Simulation summary

With PET-OMat-S (machine-learned potential), we obtain for Ga2AlAs3 (space group Cm) an energy of formation of -0.38 eV/atom.
Calculations on CuBiCl4 (space group C2/m) with PBE+D4 yield an energy of formation of -0.79 eV/atom.
With DFT-PBE, we obtain for Sc2YN3 (space group P-3m1) (remark: doubtful: it includes the strain energy of another functional's geometry) an energy of formation of -1.80 eV/atom.
Calculations on monoclinic Ta8Nb2C5 (space group C2/m, monoclinic) with SevenNet-0 (machine-learned potential) yield an energy of formation of -0.61 eV/atom.
With PET-OMat-S (machine-learned potential), we obtain for Al5P3Sb2 (space group R3m) an energy of formation of -0.36 eV/atom.
With PET-OMAD-S (machine-learned potential), we obtain for VTaSi4 (space group Amm2) an energy of formation of -0.41 eV/atom.
With DFT-PBEsol, we obtain for cubic Sr2HfGeO6 (space group Fm-3m, cubic) an energy of formation of -2.93 eV/atom.
With PBE+rVV10L, we obtain for monoclinic Pb3ZrTi2O9 (space group Cm, monoclinic) (remark: doubtful: it includes the strain energy of another functional's geometry) an energy of formation of -2.43 eV/atom.
With PET-OMat-S+D3(BJ) (machine-learned potential), we obtain for Ti2N2ClBr (space group Pmm2) an energy of formation of -1.64 eV/atom.
With AM05, we obtain for rhombohedral InAlPBi (space group R3m, rhombohedral) (remark: doubtful: it includes the strain energy of another functional's geometry) an energy of formation of 0.02 eV/atom.
With PBE+D3(BJ), we obtain for tetragonal LiAlSi2N4 (space group I-4, tetragonal) an energy of formation of -1.41 eV/atom.
With DFT (LDA), we obtain for trigonal GaAlPSb (space group P3m1, trigonal) an energy of formation of -0.26 eV/atom.
Calculations on orthorhombic AuInSTe (space group I212121, orthorhombic) with DFT-PBEsol yield an energy of formation of -0.20 eV/atom.
Calculations on orthorhombic GaAl4As5 (space group Imm2, orthorhombic) with PET-MAD-S 1.6+D3(BJ) (machine-learned potential) yield an energy of formation of -0.57 eV/atom.
With DFT-r2SCAN, we obtain for trigonal tin dioxide (space group P3221, trigonal) an energy of formation of -1.45 eV/atom. When SnO2 (tetragonal, P42/mnm) is measured, the formation enthalpy is -581 kJ/mol (293 K).
With SevenNet-0 (machine-learned potential), we obtain for tetragonal WSiC2 (space group P-4m2, tetragonal) an energy of formation of 0.22 eV/atom.
Calculations on rhombohedral Si4C3Ge (space group R3m, rhombohedral) with r²SCAN+rVV10 yield an energy of formation of 0.02 eV/atom.
With TPSS, we obtain for Hf3MoN4 (space group Imm2) (remark: doubtful: it includes the strain energy of another functional's geometry) an energy of formation of -1.42 eV/atom.
Calculations on cubic Mn3Ni5 (space group Im-3m, cubic) with rSCAN (remark: doubtful: it includes the strain energy of another functional's geometry) yield an energy of formation of -0.19 eV/atom.
With DFT-PBE, we obtain for tetragonal YAuAs2 (space group P4/nmm, tetragonal) an energy of formation of -0.75 eV/atom.
With MACE-MPA-0 (machine-learned potential), we obtain for BaSnHf2O6 (space group P4/mmm) an energy of formation of -3.05 eV/atom.
With DFT-PBE, we obtain for monoclinic Pb2YTaS6 (space group C2/m, monoclinic) an energy of formation of -0.98 eV/atom.
With DFT-PBE, we obtain for tetragonal vanadium dioxide (space group I41/amd, tetragonal) an energy of formation of -2.47 eV/atom. As measured, V2O4 (P21/c) has a formation enthalpy of -342 kcal/mol (298 K).
With DFT-r2SCAN, we obtain for tetragonal Lu2CH2 (space group I-4m2, tetragonal) an energy of formation of -0.31 eV/atom.
Calculations on orthorhombic AuBiBr4 (space group Cmmm, orthorhombic) with PBE+D3(BJ) yield an energy of formation of -0.60 eV/atom.
Calculations on monoclinic Zn8Se2Te3S3 (space group Pm, monoclinic) with DFT-PBE yield an energy of formation of -0.61 eV/atom.
Calculations on TaVC2 (space group P-6) with DFT-r2SCAN yield an energy of formation of -0.09 eV/atom.
With MACE-MPA-0 (machine-learned potential), we obtain for MoSn2 (space group I4/mmm) an energy of formation of 0.23 eV/atom.
Calculations on orthorhombic Ag3Pt3Si2 (space group Pmmm, orthorhombic) with DFT-PBE (remark: doubtful: it includes the strain energy of another functional's geometry) yield an energy of formation of -0.03 eV/atom.
With AM05, we obtain for trigonal Sc2InGaS6 (space group P-3m1, trigonal) an energy of formation of -1.07 eV/atom.
With DFT-PBE, we obtain for rhombohedral In4P2AsSb (space group R3m, rhombohedral) an energy of formation of -0.17 eV/atom.
Calculations on trigonal strontium digermanide (space group P-3m1, trigonal) with DFT-PBEsol yield an energy of formation of -0.60 eV/atom.